Task: estimate the GGA-PBE result for a neutral O vacancy (site 4 of 5) in SiO2 in C2 (24-atom cell, O-rich) (remark: doubtful: it includes the strain energy of another functional's geometry).
Answer: formation energy 5.2 eV

Q: What does GGA-PBEsol give for a neutral Ga-on-In antisite (next to 1 As and 3 P) in In3Ga2P3As2 in Cm (30-atom cell, from the pure elements) (remark: doubtful: it includes the strain energy of another functional's geometry)?
A: The formation energy is -0.1 eV.

Task: estimate the LAK result for a neutral missing Nb atom (site 2 of 2) in Al9Nb3Ti4 in P4/mmm (32-atom host supercell, chemical potentials taken from the elemental phases) (remark: doubtful: it includes the strain energy of another functional's geometry).
Answer: formation energy 1.9 eV

Q: What does GGA-PBE give for a neutral missing Si atom (site 8 of 9) in SnSi9 in Cm (30-atom supercell, Sn-rich conditions)?
A: The formation energy is 3.6 eV.